Simulation summary

## TiLa2MgO6 [P21/c, monoclinic], +3% biaxial strain in the (001) plane
DFT-PBE results
strain energy: 16.53 meV atom⁻¹
average in-plane stress (tensile positive): 6.982 GPa